formula, space group, functional, result
trigonal PdCo2Te6, P-31m, r²SCAN+rVV10, Te 5p PDOS per atom integrated over occupied states 4.1; Te 5p-band center vs. EF (occupied states) -3.38 eV
monoclinic C12H10Br2Se2, P21, r²SCAN+rVV10 shifted to the HSE06 gap, theoretical absorption onset energy minus bandgap 0.05 eV; direct absorption onset at α = 10 μm⁻¹ 2.87 eV; α_dir(589 nm) 0.00 per μm; maximum theoretical PV efficiency for a 0.5-micrometer-thick absorber (direct absorption only) 13.1 %